With DFT (PBEsol), we obtain for the (010) surface of Ti3MoCo2Si3 (Amm2) (16.1 Å film) a work function of 4.17 eV.
Calculations on the (010) facet of Au2Ga4Sr3 (No. 12) (9.0 Å film) with DFT (r2SCAN) yield a work function of 3.30 eV.
Calculations on the (001) facet of RhSn4 (No. 142) (17.4 Å film) with HISS (remark: doubtful) yield a work function of 4.55 eV.
Calculations on the (11-20) facet of Cu3P2Y (No. 164) (5.9 Å film) with DFT (r2SCAN) yield a work function of 4.22 eV.
With DFT (r2SCAN), we obtain for the (110) facet of Co4CuSc5 (No. 123) (4.3 Å film) a work function of 3.24 eV.
With DFT-LDA, we obtain for the (110) facet of CaHf2N4Sc (No. 74) (11.4 Å film) a work function of 2.24 eV.
With vdW-DF-cx, we obtain for a 2D sheet of Te2Ti3 (No. 139) (3 layers) a work function of 4.23 eV.
Calculations on the (100) facet of Ir2SnSr2 (No. 15) (9.9 Å film) with hybrid DFT (HSE06) yield a work function of 2.98 eV.
Calculations on Cl_Te (site 1 of 3) in a sheet of ordered WSe0.5Te1.5 (1 in 18) with hybrid DFT (HSE06) (remark: doubtful) yield a work function of 3.69 eV.
With DFT (r2SCAN), we obtain for the (100) surface of MgCoB (P4/nmm) (10.5 Å film) a work function of 4.16 eV.
With DFT (r2SCAN), we obtain for the (110) facet of Ag5Pt (No. 123) (4.0 Å film) a work function of 4.64 eV.
Calculations on the (100) facet of BaGe3Rh (No. 107) (9.0 Å film) with DFT (PBEsol) yield a work function of 3.59 eV.